## O solute diffusion along the fcc-Ir Σ7 (321)/[-111] symmetric tilt GB
DFT-PBEsol results
remark: the same calculation in r2SCAN missed its lab check
energy of the substitutional O above the most stable state of O there: 0.00 eV
energy of the interstitial O above the most stable state of O there: 0.27 eV

## O diffusion along the coincidence interface of Ru(0001) with Ta-terminated WC-type TaN(0001), commensurate 16:13 interface supercell, rotated 13.9°, TaN strained 2.2%/2.2%
DFT-PBEsol results
remark: the same calculation in r2SCAN missed its lab check; an idealized interface
energy of the substitutional O above the most stable state of O there: 1.82 eV
energy of the interstitial O above the most stable state of O there: 0.00 eV

## O migration in bulk W
RPBE results
remark: the same calculation in r2SCAN missed its lab check
energy of the substitutional O above the most stable state of O there: 0.18 eV
energy of the interstitial O above the most stable state of O there: 0.00 eV